Calculated properties

the gas-phase reaction GaI3 + NH3 → GaI2(NH2) + HI was studied in ωB97M(2)//PBE0-D3(BJ) (remark: not checked against measurements), where its reaction enthalpy at 298 K equals 78.3 kJ/mol.
the gas-phase reaction SnCl3(OiPr) → SnCl3(OH) + propene was studied in ωB97M-V//PBE0-D3(BJ) (remark: not checked against measurements), where its enthalpy of activation, ΔH‡, at T = 298 K for one step equals 228.9 kJ/mol, its activation Gibbs energy ΔG‡ at 298 K and 1 bar for a single step equals 225 kJ/mol, its activation Gibbs energy ΔG‡ at 500 K and 1 bar for a single step equals 223 kJ/mol and its activation Gibbs energy ΔG‡ at 700 K and 1 bar for a single step equals 221 kJ/mol.
Within r2SCAN, the fcc Ir(111) / L12 Al3Sc(111) junction (lower crystal first, 13:3 ratio of surface cells, max. strain 1.1%, 16° between close-packed directions of adjacent crystals) (remark: this method missed its lab check; an idealized interface) is found to have a work of adhesion of Al<sub>3</sub>Sc on Ir of 4.26 J/m².
Within HSE06, an interstitial O atom (O<sub>i</sub>) in wurtzite GaN (lowest-energy configuration for each charge state) (remark: not checked against measurements) is found to have a transition level ε(0/2-) measured from the VBM of 2.82 eV, a pressure coefficient of ε(0/-2) − E<sub>V</sub> of 1 meV/GPa and a pressure coefficient of the depth of the (0/-2) charge transition level below the conduction band edge of 37 meV/GPa.
An inhibitor layer of isopropanol (bound by iPrOH + OH* → C3H7O* + H2O) on non-crystalline HfO<sub>2</sub> with 6.7 surface OH groups per square nanometer (simulation cell cross-section 1.19 nm²) was studied in rev-vdW-DF2//r²SCAN+rVV10 (remark: r2SCAN+rVV10 missed its lab check on layers' densities and losses; one patch of a glass that a learned potential made), where its differential reaction energy per molecule between coverages of 0 and 0.8 nm⁻² equals -0.16 eV, its differential reaction energy per molecule between coverages of 0.8 and 1.7 nm⁻² equals -0.22 eV, its differential reaction energy per molecule between coverages of 1.7 and 2.5 nm⁻² equals -0.18 eV, its differential reaction energy per molecule between coverages of 2.5 and 3.3 nm⁻² equals 0.13 eV and its differential reaction energy per molecule between coverages of 3.3 and 4.2 nm⁻² equals -0.05 eV.
Within r²SCAN+rVV10//rev-vdW-DF2, CH<sub>3</sub>CH(CH<sub>3</sub>)NCHCH<sub>3</sub>(ads) on CoSi<sub>2</sub>(111) with Si termination (remark: the same calculation in rev-vdW-DF2 missed its lab check on binding energies) is found to have a ΔG<sub>ads</sub> (harmonic approximation, 200 °C, 10 Pa) of 0.01 eV, a ΔG<sub>ads</sub> (harmonic approximation, 300 °C, 10 Pa) of 0.32 eV and a ΔG<sub>ads</sub> (harmonic approximation, 400 °C, 10 Pa) of 0.62 eV.
the NH-decorated oxygen vacancy close to the a-SiO<sub>2</sub>/a-InGaZnO<sub>4</sub> interface in model 2 (3.2 Å deep in a-InGaZnO<sub>4</sub>, measured from interface 1) was studied in HISS (remark: one site in one model; a nearby site is lower; a lower state of another sort isn't counted; a lower structure may be missing; the passivant doesn't stay bonded at the defect; includes a wider rearrangement of the stack; not checked against measurements), where its binding energy of NH at the defect relative to a free NH radical (positive if bound), same charge +2 before and after equals 2.84 eV and its binding energy with respect to a gas-phase NH radical (positive when bound) for E<sub>F</sub> at the valence band edge of amorphous InGaZnO<sub>4</sub> equals 2.84 eV.
Within rev-vdW-DF2//r²SCAN+rVV10, initially bare m-ZrO<sub>2</sub>(-111) after substitution of 5.3 O/nm² by 2 F per O removed (1.33 nm^2 surface supercell) is found to have a vacuum-level shift ΔE<sub>vac</sub> from the unmodified surface, with the slab-interior potential as reference of 1.74 eV.
Within ωB97M-V//ωB97X-D3(BJ), the gas-phase reaction BCl<sub>3</sub> + HI → BCl<sub>2</sub>I + HCl is found to have a transmission coefficient κ (Eckart tunneling, highest TS, 100 °C) of 1.8, a transmission coefficient κ (Eckart tunneling, highest TS, 200 °C) of 1.4, a transmission coefficient κ (Eckart tunneling, highest TS, 300 °C) of 1.3 and a transmission coefficient κ (Eckart tunneling, highest TS, 400 °C) of 1.2.
Within DD-PBE0, amorphous gallium zinc oxide (Ga:Zn = 1:1 in atomic ratio) with interstitial hydrogen (model 8 (162 atoms/cell), Fermi level at E<sub>C</sub>, reservoir ½H<sub>2</sub>) (remark: a learned potential made the glass; not checked against measurements) is found to have a min. E<sub>f</sub> over sites (charge state +1) of -0.04 eV, a formation energy at the most stable site in charge state -1 (hydride only at charge -1) of -0.11 eV and a formation energy E<sub>f</sub> at the most favorable site for OH with two neighboring trapped electrons at charge -1 of 0.11 eV.
Ca on the Zn site (CaZn) in B4 ZnO (direction-averaged, at a neutral defect density of 1e20 cm^-3) was studied in HSE06 (partly with r²SCAN force constants) + T-matrix and Boltzmann transport (remark: the same calculation in r2SCAN missed its lab check), where its phonon heat conductivity at a temperature of 200 K equals 69.2 W m⁻¹ K⁻¹, its phonon heat conductivity at a temperature of 400 K equals 31.8 W m⁻¹ K⁻¹ and its phonon heat conductivity at a temperature of 600 K equals 19.9 W m⁻¹ K⁻¹.
Within r²SCAN-D4/SMD//B3LYP-D4 with no outer waters, the aqueous-phase ligand substitution [Pb(H<sub>2</sub>O)<sub>6</sub>]²⁺ + C<sub>3</sub>H<sub>2</sub>O<sub>4</sub>²⁻ → [Pb(C<sub>3</sub>H<sub>2</sub>O<sub>4</sub>)(H<sub>2</sub>O)<sub>3</sub>] + 3 H<sub>2</sub>O (ligand, in any protonation state: malonate) (remark: the same calculation in ωB97M-V/SMD missed its lab check; the method's mean absolute error on like measurements is 8.8 log units) is found to have a common logarithm of the equilibrium binding constant at 25 °C of 13.1.
Within r²SCAN with HSE06 band edges, Rh on the Zn site (RhZn) in rhombohedral GaInZnO<sub>4</sub> (R3m) (each chemical potential set to the energy per atom of the pure element) (remark: not checked against measurements) is found to have a defect formation energy at mid-gap of 2.55 eV and a stable charge state q at midgap E<sub>F</sub> of 1 e.
The H-C pair (H<sub>i</sub>–C<sub>Si</sub>) in zinc-blende SiGe (an ordered alloy, charge 0, spin 1/2, about C3v symmetry, nucleus: Ge with 4 Si at 2.39 to 2.40 Å, 7.54 Å from the atom with the most spin, mean of 3 alike) was studied in r²SCAN on HSE06 geometries (remark: the isotropic part lacks core polarization), where its isotropic hyperfine coupling A<sub>iso</sub> of the ⁷³Ge nucleus equals -3.67 MHz and its ⁷³Ge axial hyperfine parameter b (defined by A∥ = a + 2b) equals -0.32 MHz.
Hf substituting for Ru at the I1 intrinsic stacking fault on (0001) in hexagonal Ru (P6<sub>3</sub>/mmc) was studied in r2SCAN (remark: this method missed its lab check), where its change in fault energy per 1% of sites, estimated for a dilute random solid solution equals -16.4 mJ/m².
Within transition-state theory on HSE06-D3(BJ)//r²SCAN+rVV10, RuO4 adsorbed on a full inhibitor layer of methanesulfonic acid (bound by MeSO3H + OH* → CH3SO3* + H2O; 0.7 per nm²) on methyl-functionalized amorphous SiO<sub>2</sub> (model of SiOCH) with 2.8 Si-CH<sub>3</sub>/nm² and 1.4 OH/nm² (simulation cell cross-section 1.45 nm²) (remark: not checked against measurements; one patch of a glass that a learned potential made; the slab may have a lower form; with estimated vibrations) is found to have an activation energy for molecular desorption from the Arrhenius equation at 250 °C of 0.51 eV, a base-10 logarithm of the rate constant for desorption of the intact molecule in s⁻¹ at 150 °C of 9.3, a base-10 logarithm of the rate constant for desorption of the intact molecule in s⁻¹ at 250 °C of 10.5 and a base-10 logarithm of the rate constant for desorption of the intact molecule in s⁻¹ at 350 °C of 11.3.